First-principles data

Ta [Im-3m], neutral Ta vacancy
functional: RPBE on r²SCAN geometries
remark: not checked against measurements
formation energy: 2.95 eV

gaseous MoF4(NH2), name: amidotetrafluoromolybdenum
functional: CCSD(T)//ωB97X-D3(BJ)
remark: not checked against measurements
adiabatic ionisation potential (AIP): 9.45 eV
vertical first electron affinity: 1.91 eV
adiabatic electron affinity: 2.56 eV
vertical electron detachment energy of the anion: 3.10 eV

a-InGaZnO (In:Ga:Zn = 10:1:1), In atom (bonded to 6 O; 3.86 Å from the defect) at interstitial H (charge -1; as H on metal; nearest metals In at 1.8 Å, In at 2.1 Å, In at 2.8 Å, In at 2.8 Å and In at 2.8 Å)
functional: r2SCAN
remark: such values missed their lab check, which had only other elements; a learned potential made the glass; usually not the lowest form at this charge
¹¹⁵In nuclear quadrupole coupling constant (C_Q): 120 MHz
ηQ: 0.48

aqueous cleavage of the Ti-N bond of Ti(NH2)3-NHTi(NH2)3 (a cluster model of a nitrogen-rich nitride of Ti) by H3PO4, with 3 extra explicit water molecules and 1 M etchant, route where the new group first attaches to the metal
functional: r²SCAN-D4/SMD//B3LYP-D4
remark: this method missed its lab check; no saddle was found, so a constrained structure stands in for it; includes the metal's uptake of water; the metal may hold too few waters; forms with a further bridge, which can be much lower, were left out
ΔG‡(TS2) with respect to the separated reactants for Ti–N bond scission at 25 °C: -398.9 kJ/mol

NiSi (nickel monosilicide) [Pnma, #62], freestanding [001]-oriented nanowire, 0.74 nm in diameter,, 20-atom Ni10Si10 repeat unit
functional: PBEsol on rescaled r²SCAN geometries
remark: partly reconstructed from the ideal cut
Fermi-level DOS per atom: 0.600 states/(eV atom)

wurtzite gallium nitride, oxygen substitutional on nitrogen, charge +1, C3v symmetry, atom: the defect's O, with 4 Ga as neighbours
functional: r2SCAN
Einstein frequency along the stiffest axis (all other atoms fixed): 440 1/cm
single-atom vibrational frequency along the axis of intermediate stiffness with all other atoms frozen: 440 1/cm
Einstein wavenumber along the softest principal axis (all other atoms fixed): 436 1/cm

RhF adsorbed on Rh(111)
functional: rev-vdW-DF2
shortest adsorbate-surface Rh-Rh bond length: 2.44 Å
d(Rh–F) in the adsorbate: 1.87 Å

gaseous WCl4(NHMe2), name: tetrachloro(dimethylamine)tungsten
functional: ωB97M-V//ωB97X-D3(BJ)
remark: not checked against measurements
adiabatic ionisation potential (AIP): 7.59 eV

Ca-V co-doped wurtzite AlN with 16.7% Ca and 8.33% V on the cation sites, fully relaxed, single Al36Ca8V4N48 SQS
functional: HSE06
remark: the same calculation in r2SCAN+rVV10 missed its lab check
piezoelectric coupling coefficient kt^2: 6.7 %

monolayer MoS2, after adsorbing 5.7 F per nm², 1.40 nm² cell
functional: HSE06//r²SCAN+rVV10
remark: a rebuilt layer, which a real surface needn't reach
shift of the vacuum level from the unmodified surface, relative to the potential deep in the slab: 0.60 eV

monoclinic hafnium oxide, boron at an interstitial site, M_tot = 1 μ_B at q = +2, M_tot = 0 μ_B at q = +1, metastable state at q = +1
functional: DD-r²SCAN
remark: one charge is never the lowest (negative U)
generalised configuration coordinate offset ΔQ between the +2 and +1 charge states: 3.20 amu^½ Å
maximum atomic displacement between charge states +2 and +1: 0.20 Å

the gas-phase reaction Zr(NMe2)3(OH) → Zr(NMe2)2(OH) + NMe2
functional: ωB97M-V//PBE0-D3(BJ)
remark: not checked against measurements
BDE_298: 365.3 kJ/mol
Gibbs energy change on reaction at 298 K and 1 bar: 315 kJ/mol
Gibbs energy change on reaction at 500 K and 1 bar: 279 kJ/mol
Gibbs energy change on reaction at 700 K and 1 bar: 243 kJ/mol

zinc-blende aluminum arsenide, carbon substitutional on arsenic
functional: r²SCAN with HSE06 band edges + a hydrogenic model with r²SCAN's band mass
remark: this method missed its lab check
ε(0/−) − Ev: 0.10 eV
Ec − ε(0/−): 1.99 eV

S_Al at the Σ7 (321)[-111] STGB in CsCl-type RuAl, areal solute density 3.0 atoms/nm²
functional: LAK + Landauer transport
remark: the same calculation in r2SCAN missed its lab check on pure metals' clean boundaries; may not be converged
solute contribution to the specific grain boundary resistance: -0.090 fΩ m²
AR: 1.09 fΩ m²
mean electron reflectivity: 59.7 %
Landauer conductance per unit area: 0.5499 ×10¹⁵ S/m²

gaseous SnH2(NH2)2, name: diamidodihydridotin
functional: ωB97M-V//ωB97X-D3(BJ)
energy change on structural relaxation of the cation after vertical ionization: -0.62 eV

clean amorphous Al2O3, C atom (in C2H6Al; bonded to 3 H and Al) of reacted AlMe2Cl (split into C2H6Al (on Al and O) and Cl (on Al)), adsorbed at a surface density of 0.90 × 10¹⁴ per cm²
functional: PBEsol ΔSCF on r²SCAN+rVV10 geometries
remark: its lab check passed, but had no case like this; one small patch, and a learned potential made the glass; other products may be lower
C 1s BE (vs. E_vac of the adsorbate-free surface, one-point calibration to experiment): 289.65 eV

the gas-phase dissociative electron attachment e⁻ + MnH2 → MnH⁻ + H
functional: PBE0-D3(BJ)//ωB97X-D3(BJ)
remark: not checked against measurements
0 K thermochemical limit for the reaction: 2.18 eV

4H-silicon carbide [P63mc, #186], indium substitutional on carbon, 4H polytype, hexagonal C site, charge state +1, 2 unpaired electrons, free-carrier scattering neglected, defect concentration 1×10²⁰ cm⁻³, T = 300 K, RTA
functional: r²SCAN + T-matrix and Boltzmann transport
remark: this method missed its lab check on dopants that give free carriers; the defect's scattering is probably a little low; leaves out scattering by the defect's spin or reorientation
ν at 50% cumulative κL: 2.4 THz
phonon mean free path ℓ at which the normalised accumulated κ is 50%: 370 nm

cubic BAs [F-43m], P on As's site, neutral, 1e20 defects/cm³
functional: r²SCAN + T-matrix and Boltzmann transport
remark: this method missed its lab check
lattice thermal conductivity at 300 K with defect scattering from the mass difference only: 267 W/(m K)
LTC at 300 K with the defect modelled solely by changes in interatomic force constants: 973 W/(m K)

atomic H adsorbed on Ru(0001) precovered with 2.5 chd per nm², 1.59 nm² cell, chd: 1,3-cyclohexadiene
functional: RPBE//rev-vdW-DF2
remark: the same calculation in rev-vdW-DF2 missed its lab check on clean surfaces; the clean surface's cell may differ in width
change in adsorption energy relative to the clean surface (positive = weaker binding): 0.15 eV

a-InGaZnO (In:Ga:Zn = 2:1:1), O atom (bonded to 1 Ga and 2 Zn; 3.21 Å from the defect) at interstitial H (charge +1; as a hydroxyl; nearest metals Ga at 2.5 Å, Zn at 2.6 Å, In at 2.7 Å, Zn at 2.8 Å and In at 3.0 Å)
functional: r2SCAN
remark: such values missed their lab check; a learned potential made the glass; includes a lasting rearrangement of the glass
¹⁷O quadrupolar coupling constant C_Q: 3.94 MHz
ηQ: 0.80

CH2N(CH)CH2(ads) on Pt(111)
functional: rev-vdW-DF2
minimum bond length from adsorbed-species carbon to surface platinum: 2.01 Å
longest intra-adsorbate C-H bond length: 1.10 Å
longest intra-adsorbate C-N bond length: 1.47 Å

gas-phase dissociative ionization e⁻ + ZnEtCl → ZnCl⁺ + C2H5 + 2 e⁻
functional: ωB97M-V//ωB97X-D3(BJ)
remark: not checked against measurements
0 K thermochemical limit for the reaction: 11.83 eV

dipolar dissociation (DD) channel e⁻ + NbOCl → O⁻ + [NbCl]⁺ + e⁻ (gas phase)
functional: B2GP-PLYP-D3(BJ)//ωB97X-D3(BJ)
remark: not checked against measurements
0 K thermochemical limit for the reaction: 13.46 eV

amorphous gallium zinc oxide with an atomic Ga:Zn ratio of 1:2, Zn atom (bonded to 4 O at 1.93 to 2.05 Å), no defects, quench #1
functional: r²SCAN with semicore states
remark: such values missed their lab check; a learned potential made the glass
QCC C_Q for Zn-67: 21.7 MHz

gas-phase dissociative electron attachment e⁻ + Hdmamp → CH2NMe2 + (CH3)2COH⁻, parent molecule: 1-dimethylamino-2-methyl-2-propanol
functional: PBE0-D3(BJ)//ωB97X-D3(BJ)
remark: not checked against measurements
0 K thermochemical limit for the reaction: 3.22 eV

amorphous SiO2 with 4.1×10¹⁴ OH/cm², reaction OH* + iPrOH → OiPr* + H2O (iPrOH = isopropanol), 1.45 nm² periodic slab model
functional: HSE06-D3(BJ)//r²SCAN+rVV10
remark: not checked against measurements; one patch of a glass that a learned potential made; the gaseous product is hardly bound there; the slab has a lower form
ΔE, separated reactants → adsorbed products: -0.17 eV

first transition state in the aqueous cleavage of the Ge-Ge bond of Ge(OGeH3)3-GeH3 (a cluster model of germanium under its native oxide) by OH⁻, 3 further explicit waters, etchant at 1 mol/L, associative path; at this point: Ge-O forms
functional: B3LYP-D4/C-PCM
r(Ge–Ge_leaving): 2.420 Å
absolute value of the imaginary frequency: 51 1/cm
length of the forming Ge–O bond: 2.861 Å
angle between the forming bond and the leaving-group bond: 71 °

the gas-phase reaction Pb(OMe)2 → PbH(OMe) + HCHO
functional: transition-state theory on r²SCAN-D4//ωB97M-V
remark: not checked against measurements; the saddle lies below the separated products
decadic logarithm of k∞ in s⁻¹ at a temperature of 200 °C: -0.5
decadic logarithm of k∞ in s⁻¹ at a temperature of 300 °C: 1.9
decadic logarithm of k∞ in s⁻¹ at a temperature of 400 °C: 3.6

CH3CH(CH3)NCHCH3(ads) → CH3CH(CH3)NCCH3(ads) + H(ads) on NiAl(110) with mixed Al/Ni termination
functional: harmonic transition-state theory on rev-vdW-DF2
remark: this method missed its lab check on barriers
log10 k_fwd (s⁻¹) at 200 °C: 7.1
log10 k_fwd (s⁻¹) at 300 °C: 7.9
log10 k_fwd (s⁻¹) at 400 °C: 8.5
log10 of the reverse rate coefficient in s⁻¹ per surface site at 300 °C, for unit coverages of the reacting species: 5.8
log10 of the reactive sticking probability at 300 °C: -1.3

monoclinic zirconia, vanadium substitutional on zirconium, dopant-favourable growth limit, (Δμ_V, Δμ_Zr) = (-4.04, -7.38) eV with respect to the elements
functional: r²SCAN with HSE06 band edges
remark: not checked against measurements
E_f(q = +1, EF = E_VBM): -1.20 eV
E_f(q = 0, EF = E_VBM): 0.94 eV
E_f(q = -1, EF = E_VBM): 3.69 eV
E_f(q = -2, EF = E_VBM): 8.20 eV
formation energy (EF = Eg/2): 0.94 eV

gaseous RhO(OH)⁻, quartet, anion of: hydroxooxorhodium
functional: ωB97X-D3(BJ)
length of the shortest bond between central Rh and ligand O: 1.746 Å
longest Rh–O distance from the central atom to a ligand: 2.029 Å
bond angle ∠(O–Rh–O): 179 °